Crystal & Space group & System & Method & Remark & Result \\
\hline
Cu8Se & I4/mmm & (100) surface, 11.7 Å film & optPBE-vdW & doubtful & density of states N(E) averaged over approximately E$_{F}$ ± 0.2 eV 0.273 states/eV per atom \\
LaPdSn$_{2}$ intermetallic & Cmcm & (001)-oriented surface, slab thickness = 6.9 Å & optB88-vdW & doubtful: it includes the strain energy of another functional's geometry & surface energy σ 0.83 J m-2 \\
MnCo2 & Cmcm & (001) surface, 9.7 Å film & MEAM (force field) & - & surface energy σ 1.72 J m-2 \\
MgAl2Se4 & I-4 & I substituting for Se, 1 in 20 & r2SCAN & - & energy of substitution 2.77 eV \\